## InZnAsSe (space group R3m), +4.5% (0001) biaxial strain
HSE06 results
out-of-plane strain ε⊥ for the (0001) orientation: -2.424 %

## ordered In0.2Al0.8As0.8Sb0.2 (space group R3m), +1% (0001) biaxial strain
HSE06 results
out-of-plane strain ε⊥ for the (0001) orientation: -0.503 %